Relaxed structures from a DFT study of Nb on Si's site at the Si core of the 30° Shockley partial in SiC (F-43m)

They can include metastable forms and reference structures, such as a clean host or a free molecule. Learned potentials proposed many of the starting structures, and made any amorphous part.

The defect in the dipole's cell (C288NbSi287, charge +1), relaxed in r2SCAN:
576
Lattice="16.4965 -15.1155 0.7512 15.6266 15.1155 -0.6638 0 0 12.3218" pbc="T T T"
C 9.607 7.23 -0.273
Si 20.337 5.349 -0.166
C 20.32 7.227 -0.171
Si 11.402 7.852 -0.189
Si 22.089 7.863 -0.226
C 11.42 9.755 -0.169
C 16.851 2.198 -0.054
Si 13.271 2.825 -0.091
Si 18.613 2.832 -0.079
C 13.222 4.711 -0.142
C 18.571 4.715 -0.123
Si 15.002 5.337 -0.122
C 14.986 7.224 -0.133
Si 16.766 7.851 -0.128
C 16.771 9.738 -0.105
Si 13.221 10.364 -0.112
Si 18.549 10.363 -0.123
C 18.569 12.248 -0.072
Si 11.667 0.301 0.041
Si 16.932 0.312 0.031
C 13.269 12.259 -0.048
Si 15.076 12.899 -0.025
C 9.974 -0.362 0.116
Si 9.987 -2.251 0.23
Si 20.627 -2.19 0.178
C 22.511 -5.341 0.317
C 24.295 -2.785 0.326
Si 8.251 -4.813 0.368
Si 24.3 -4.7 0.383
C 8.273 -2.994 0.361
C 6.462 -5.39 0.454
Si 4.707 -2.233 0.547
Si 26.106 -2.214 0.591
C 4.738 -0.336 0.658
Si 3.053 0.32 0.743
C 26.191 -0.341 0.769
C 31.707 -0.319 0.829
Si 29.965 0.323 0.87
C 3.239 2.212 0.913
Si 5.061 2.821 0.974
Si 26.516 2.91 1.123
C 5.099 4.714 1.058
C 26.546 4.772 1.173
Si 6.905 5.317 1.19
Si 8.707 7.868 1.241
C 7.369 -0.501 1.26
C 8.785 2.146 1.317
C 24.747 2.353 1.257
C 10.524 4.702 1.328
Si 22.99 5.393 1.288
C 22.982 7.257 1.297
Si 10.565 2.809 1.385
Si 21.263 2.851 1.402
C 15.902 4.711 1.427
C 21.234 4.731 1.367
Si 12.313 5.333 1.381
Si 17.675 5.34 1.417
C 12.303 7.227 1.364
C 17.657 7.224 1.407
Si 14.092 7.85 1.404
Si 19.431 7.852 1.38
C 14.105 9.742 1.43
C 19.43 9.732 1.399
Si 15.893 10.369 1.446
C 23.087 -0.307 1.517
Si 24.715 0.534 1.539
C 14.179 2.196 1.473
C 19.512 2.206 1.466
Si 15.949 2.826 1.474
C 15.933 12.262 1.506
Si 17.723 12.896 1.495
C 12.524 -0.324 1.62
C 17.84 -0.318 1.583
Si 9.001 0.27 1.571
Si 14.277 0.31 1.583
Si 19.591 0.321 1.551
C 14.407 -12.899 1.694
Si 16.196 -12.266 1.67
C 16.233 -10.378 1.731
Si 18.021 -9.752 1.743
Si 16.218 -4.718 1.739
C 16.171 -2.833 1.689
Si 12.608 -2.208 1.707
Si 17.938 -2.202 1.684
Si 12.695 -9.73 1.78
C 12.69 -7.854 1.799
C 18.031 -7.862 1.766
Si 14.465 -7.227 1.766
Si 19.819 -7.239 1.801
C 14.445 -5.345 1.753
C 19.808 -5.346 1.782
Si 10.886 -4.732 1.817
Si 21.592 -4.717 1.829
C 10.854 -2.851 1.782
C 21.553 -2.823 1.765
Si 7.359 -2.302 1.841
Si 23.327 -2.17 1.787
C 23.414 -7.886 1.919
Si 9.133 -7.243 1.899
C 9.123 -5.378 1.911
C 25.216 -5.329 1.963
Si 5.575 -4.762 2.009
C 5.589 -2.891 2.037
Si 27.019 -4.723 2.109
Si 5.8 0.275 2.114
C 27.047 -2.789 2.18
Si 28.902 -2.236 2.251
C 2.194 -0.325 2.276
Si 0.452 0.319 2.324
C 29.129 -0.346 2.397
Nb 27.188 0.255 2.514
C 5.99 2.154 2.505
C 27.387 2.293 2.676
Si 25.658 5.393 2.738
Si 7.817 2.744 2.781
Si 23.878 2.957 2.828
C 7.813 4.664 2.767
C 23.876 4.802 2.818
Si 9.606 5.318 2.841
C 9.607 7.228 2.808
C 22.157 2.228 2.943
C 13.219 4.708 2.938
Si 20.339 5.352 2.915
C 14.986 7.224 2.947
C 20.322 7.232 2.909
Si 11.402 7.853 2.888
Si 22.092 7.87 2.853
C 11.417 9.757 2.908
Si 22.195 0.339 3.046
C 11.482 2.184 2.967
C 16.854 2.198 3.025
Si 13.265 2.819 2.991
Si 18.614 2.833 3.001
C 18.572 4.716 2.956
Si 15.001 5.335 2.959
Si 16.768 7.852 2.952
C 16.777 9.742 2.975
Si 13.218 10.367 2.973
Si 18.559 10.368 2.957
C 13.259 12.263 3.044
C 18.601 12.259 3.006
C 15.189 -0.32 3.128
C 20.473 -0.311 3.12
Si 11.584 0.303 3.134
Si 16.94 0.313 3.11
Si 15.062 12.899 3.062
C 17.062 -12.901 3.202
Si 18.861 -12.273 3.213
C 13.509 -2.839 3.246
C 18.85 -2.832 3.25
Si 15.269 -2.204 3.217
C 9.79 -0.342 3.216
Si 13.559 -12.244 3.258
C 13.574 -10.365 3.306
C 18.906 -10.382 3.284
Si 20.703 -9.763 3.339
Si 15.355 -9.739 3.282
C 15.356 -7.856 3.303
Si 17.137 -7.231 3.303
C 11.784 -5.356 3.342
C 17.119 -5.345 3.289
Si 13.551 -4.721 3.295
Si 18.898 -4.719 3.305
Si 9.943 -2.218 3.314
Si 20.62 -2.196 3.265
C 10.031 -7.863 3.412
C 20.72 -7.866 3.355
Si 11.801 -7.231 3.351
Si 22.514 -7.244 3.432
C 22.516 -5.333 3.399
C 24.314 -2.763 3.414
C 6.454 -5.372 3.535
Si 8.216 -4.733 3.454
Si 24.308 -4.694 3.469
C 8.179 -2.816 3.453
Si 4.769 -2.242 3.623
C 4.95 -0.348 3.714
Si 26.138 -2.238 3.764
Si 3.152 0.305 3.806
C 31.665 -0.32 3.933
Si 29.929 0.333 4.004
Si 24.746 0.53 4.008
C 3.263 2.2 3.988
Si 5.076 2.81 4.048
C 5.104 4.709 4.131
C 26.318 -0.382 4.233
C 24.772 2.341 4.348
Si 26.524 2.927 4.259
C 26.545 4.783 4.263
Si 6.906 5.316 4.267
Si 8.707 7.867 4.322
C 8.751 2.127 4.417
C 10.517 4.693 4.411
C 21.231 4.732 4.447
Si 22.988 5.396 4.378
C 12.301 7.223 4.442
C 22.981 7.259 4.377
C 19.508 2.206 4.547
Si 10.552 2.795 4.472
Si 21.259 2.852 4.489
C 15.903 4.711 4.507
Si 12.31 5.328 4.461
Si 17.675 5.34 4.497
C 17.656 7.223 4.488
Si 14.092 7.848 4.484
Si 19.43 7.85 4.461
C 14.106 9.741 4.509
C 19.427 9.729 4.483
Si 15.894 10.368 4.524
C 23.171 -0.272 4.587
Si 14.281 0.31 4.645
Si 19.579 0.322 4.644
C 14.182 2.195 4.551
Si 15.95 2.826 4.553
C 15.936 12.26 4.581
Si 17.726 12.896 4.567
C 12.531 -0.327 4.667
C 17.832 -0.318 4.67
C 14.4 -12.894 4.781
Si 16.192 -12.263 4.755
C 16.231 -10.376 4.813
Si 18.02 -9.748 4.824
C 18.032 -7.859 4.846
Si 14.466 -7.226 4.849
C 14.444 -5.345 4.837
Si 16.217 -4.717 4.822
C 10.855 -2.857 4.836
C 16.169 -2.833 4.772
C 21.567 -2.809 4.845
Si 12.608 -2.211 4.774
Si 17.935 -2.202 4.768
Si 8.929 0.262 4.823
Si 12.695 -9.726 4.866
C 12.691 -7.851 4.882
Si 19.82 -7.235 4.882
C 19.812 -5.341 4.862
Si 10.887 -4.735 4.884
Si 21.599 -4.707 4.911
Si 23.35 -2.145 4.877
C 23.415 -7.887 4.998
Si 9.133 -7.245 4.961
C 9.124 -5.381 4.956
C 25.217 -5.333 5.045
Si 5.572 -4.767 5.101
C 5.577 -2.9 5.15
Si 7.336 -2.295 5.103
Si 27.025 -4.742 5.201
C 27.065 -2.849 5.289
C 2.208 -0.323 5.321
Si 28.879 -2.215 5.35
Si 0.462 0.319 5.386
Si 5.723 0.291 5.367
C 29.002 -0.312 5.518
C 5.957 2.178 5.604
C 7.341 -0.489 5.682
Si 27.257 0.348 5.676
C 27.376 2.237 5.749
C 7.807 4.672 5.849
Si 25.65 5.401 5.824
Si 7.798 2.759 5.872
Si 23.884 2.915 5.906
C 23.877 4.783 5.895
Si 9.604 5.319 5.923
C 9.607 7.228 5.888
Si 22.089 7.863 5.935
C 11.499 2.186 6.045
C 22.155 2.228 6.02
C 13.222 4.711 6.018
C 18.57 4.715 6.038
Si 15.002 5.337 6.039
Si 20.337 5.349 5.997
C 14.986 7.224 6.028
C 20.32 7.227 5.99
Si 11.405 7.847 5.972
Si 16.766 7.85 6.032
C 11.425 9.742 5.993
Si 18.549 10.362 6.037
Si 22.245 0.349 6.11
C 16.851 2.198 6.107
Si 13.271 2.825 6.069
Si 18.613 2.832 6.084
C 16.771 9.737 6.056
Si 13.221 10.367 6.052
C 18.569 12.247 6.089
C 13.269 12.262 6.12
Si 15.072 12.898 6.14
C 15.172 -0.319 6.212
C 20.498 -0.303 6.184
Si 11.667 0.301 6.202
Si 16.931 0.312 6.194
C 17.067 -12.902 6.277
Si 13.532 -12.256 6.346
Si 18.866 -12.273 6.288
C 13.499 -2.834 6.327
C 18.854 -2.829 6.328
Si 15.262 -2.203 6.298
Si 20.625 -2.188 6.342
C 9.975 -0.362 6.277
C 13.567 -10.372 6.389
C 18.908 -10.382 6.359
Si 20.706 -9.766 6.416
Si 15.349 -9.744 6.365
C 15.355 -7.859 6.384
C 20.722 -7.867 6.435
Si 11.796 -7.226 6.434
Si 17.136 -7.232 6.384
C 11.775 -5.348 6.424
C 17.12 -5.345 6.369
Si 13.545 -4.717 6.376
Si 18.9 -4.717 6.385
Si 9.988 -2.251 6.391
C 10.02 -7.846 6.495
Si 22.515 -7.243 6.511
C 22.519 -5.332 6.479
Si 8.251 -4.813 6.529
Si 24.313 -4.684 6.548
C 8.273 -2.994 6.522
C 24.32 -2.756 6.492
C 6.462 -5.39 6.615
Si 4.707 -2.233 6.708
Si 26.149 -2.176 6.818
C 4.738 -0.337 6.819
Si 3.054 0.32 6.904
C 31.688 -0.32 7.002
Si 29.94 0.322 7.061
C 3.239 2.212 7.075
Si 5.061 2.821 7.136
C 26.308 -0.286 7.152
C 5.099 4.714 7.22
Si 26.519 2.907 7.314
C 26.543 4.773 7.337
C 7.37 -0.501 7.42
C 24.751 2.351 7.422
Si 6.904 5.318 7.351
Si 8.707 7.869 7.401
C 8.785 2.145 7.478
Si 10.565 2.809 7.545
C 10.525 4.701 7.489
C 21.233 4.73 7.529
Si 12.313 5.331 7.542
Si 22.99 5.393 7.453
C 12.305 7.222 7.525
C 22.981 7.258 7.459
Si 19.431 7.852 7.541
C 14.179 2.196 7.634
C 19.513 2.206 7.629
Si 15.949 2.826 7.635
Si 21.265 2.849 7.567
C 15.902 4.711 7.588
Si 17.675 5.34 7.578
C 17.656 7.224 7.568
Si 14.092 7.849 7.565
C 14.106 9.741 7.591
C 19.43 9.731 7.56
Si 15.893 10.368 7.607
C 17.842 -0.317 7.746
C 23.088 -0.308 7.651
Si 9.002 0.269 7.732
Si 14.278 0.311 7.745
Si 19.595 0.322 7.715
C 15.934 12.26 7.667
Si 17.723 12.895 7.656
Si 16.191 -12.267 7.834
C 16.17 -2.833 7.85
Si 17.938 -2.202 7.846
C 12.524 -0.324 7.781
Si 24.724 0.533 7.763
C 14.405 -12.899 7.856
C 16.232 -10.379 7.893
Si 18.02 -9.752 7.904
Si 12.69 -9.73 7.945
C 18.031 -7.862 7.927
Si 14.464 -7.227 7.928
C 14.444 -5.345 7.915
C 19.809 -5.346 7.942
Si 16.218 -4.717 7.9
C 10.854 -2.851 7.943
C 21.554 -2.822 7.924
Si 12.608 -2.208 7.868
Si 23.329 -2.159 7.945
C 12.689 -7.853 7.96
Si 19.819 -7.238 7.962
Si 10.886 -4.731 7.979
Si 21.595 -4.713 7.99
Si 7.359 -2.302 8.002
C 23.415 -7.886 8.08
Si 9.132 -7.241 8.062
C 9.123 -5.376 8.072
C 25.219 -5.331 8.123
Si 5.575 -4.762 8.17
C 5.59 -2.891 8.198
Si 27.026 -4.733 8.27
C 27.069 -2.839 8.342
Si 5.801 0.275 8.274
Si 28.886 -2.218 8.419
C 2.194 -0.325 8.436
Si 0.45 0.317 8.485
C 29.038 -0.321 8.572
Si 27.308 0.329 8.666
C 5.99 2.154 8.665
C 27.382 2.229 8.813
Si 7.817 2.744 8.942
C 7.813 4.664 8.927
Si 25.658 5.393 8.898
Si 23.887 2.951 8.991
C 23.875 4.802 8.98
Si 9.606 5.318 9.002
C 9.607 7.226 8.968
Si 22.092 7.871 9.015
C 11.482 2.184 9.128
C 22.163 2.225 9.106
C 13.218 4.707 9.1
C 18.572 4.716 9.118
Si 15.001 5.335 9.12
Si 20.339 5.352 9.076
C 14.986 7.224 9.108
C 20.322 7.232 9.07
Si 11.403 7.849 9.05
Si 16.768 7.851 9.113
C 11.421 9.745 9.069
C 16.777 9.741 9.136
Si 13.217 10.367 9.132
Si 18.559 10.367 9.117
Si 22.221 0.333 9.205
C 16.854 2.199 9.187
Si 13.264 2.819 9.153
Si 18.615 2.833 9.163
C 13.26 12.262 9.203
C 18.602 12.259 9.167
Si 15.062 12.897 9.221
C 15.19 -0.319 9.29
C 20.485 -0.31 9.282
Si 11.583 0.303 9.295
Si 16.942 0.313 9.272
C 17.062 -12.903 9.362
Si 13.533 -12.259 9.416
Si 18.86 -12.273 9.373
C 18.906 -10.382 9.445
Si 15.348 -9.745 9.443
C 17.119 -5.346 9.449
C 13.51 -2.839 9.407
C 18.851 -2.832 9.41
Si 15.269 -2.204 9.378
Si 20.623 -2.195 9.424
C 9.79 -0.342 9.378
C 13.568 -10.372 9.467
Si 20.703 -9.763 9.5
C 15.354 -7.859 9.464
C 20.72 -7.865 9.516
Si 11.801 -7.231 9.513
Si 17.135 -7.232 9.463
C 11.784 -5.355 9.503
Si 13.551 -4.72 9.456
Si 18.899 -4.719 9.465
Si 9.943 -2.218 9.476
C 10.03 -7.862 9.574
Si 22.515 -7.241 9.592
C 22.52 -5.33 9.558
Si 8.216 -4.732 9.615
Si 24.315 -4.682 9.625
C 8.178 -2.816 9.614
C 24.329 -2.75 9.567
C 6.454 -5.372 9.696
Si 4.77 -2.242 9.784
Si 26.177 -2.191 9.874
C 4.952 -0.349 9.874
Si 3.155 0.304 9.964
C 31.663 -0.322 10.087
Si 29.92 0.319 10.139
Si 24.773 0.526 10.124
C 3.263 2.199 10.147
C 26.425 -0.321 10.176
Si 5.076 2.81 10.208
C 5.104 4.709 10.292
Si 26.536 2.908 10.384
C 26.55 4.773 10.416
Si 6.906 5.316 10.427
C 24.782 2.342 10.508
Si 22.988 5.396 10.536
C 22.98 7.26 10.538
Si 8.706 7.867 10.48
C 8.751 2.127 10.578
Si 10.551 2.795 10.633
Si 21.263 2.849 10.647
C 10.517 4.693 10.572
C 21.232 4.731 10.609
Si 12.309 5.328 10.624
C 12.301 7.223 10.606
C 17.656 7.223 10.649
Si 14.091 7.847 10.645
Si 19.43 7.85 10.622
C 19.427 9.729 10.644
C 14.181 2.195 10.712
C 19.51 2.206 10.709
Si 15.95 2.826 10.714
C 15.902 4.711 10.668
Si 17.675 5.34 10.658
C 14.106 9.739 10.669
Si 15.894 10.368 10.685
C 15.937 12.259 10.74
Si 17.727 12.896 10.726
C 12.531 -0.327 10.828
C 17.837 -0.317 10.831
C 23.198 -0.276 10.765
Si 14.281 0.31 10.806
Si 19.587 0.321 10.803
C 14.398 -12.901 10.936
Si 16.185 -12.266 10.913
C 16.17 -2.833 10.933
Si 12.608 -2.211 10.935
Si 17.937 -2.202 10.928
C 16.229 -10.378 10.973
Si 12.694 -9.729 11.024
Si 18.018 -9.749 10.984
C 12.691 -7.852 11.043
C 18.031 -7.86 11.007
Si 14.465 -7.227 11.009
Si 19.819 -7.236 11.042
C 14.445 -5.345 10.998
C 19.812 -5.342 11.023
Si 10.887 -4.735 11.045
Si 16.218 -4.718 10.982
C 10.855 -2.856 10.997
C 21.568 -2.812 11.002
Si 23.352 -2.148 11.027
Si 8.929 0.262 10.984
Si 9.133 -7.245 11.121
C 9.124 -5.381 11.117
Si 21.599 -4.708 11.069
C 23.414 -7.888 11.158
C 25.215 -5.335 11.203
Si 5.572 -4.767 11.263
Si 27.021 -4.74 11.348
C 5.576 -2.9 11.311
Si 7.336 -2.295 11.264
C 27.058 -2.849 11.422
Si 28.877 -2.217 11.502
C 2.212 -0.323 11.477
Si 0.467 0.318 11.533
Si 5.723 0.292 11.528
C 29.013 -0.319 11.671
Si 27.261 0.331 11.709
C 7.341 -0.489 11.844
C 5.957 2.179 11.764
C 27.38 2.225 11.895
Si 7.798 2.759 12.033
C 7.807 4.673 12.009
Si 25.653 5.396 11.972
Si 23.888 2.916 12.051
C 23.879 4.783 12.054
Si 9.604 5.32 12.083
C 11.499 2.186 12.206
C 22.159 2.227 12.181
C 20.505 -0.305 12.348
Si 22.253 0.347 12.267
C 17.067 -12.902 12.434
Si 18.866 -12.274 12.447
C 15.172 -0.319 12.372
Si 13.533 -12.261 12.496
C 13.568 -10.375 12.548
C 18.908 -10.383 12.519
Si 15.349 -9.746 12.523
C 15.355 -7.86 12.545
Si 17.136 -7.232 12.544
C 17.12 -5.345 12.53
Si 13.546 -4.718 12.536
Si 18.9 -4.718 12.545
C 13.499 -2.835 12.488
C 18.855 -2.83 12.489
Si 15.262 -2.203 12.459
Si 20.704 -9.768 12.576
C 20.719 -7.871 12.595
Si 11.797 -7.227 12.593
C 11.775 -5.349 12.585
C 10.022 -7.85 12.654
Si 22.512 -7.248 12.671
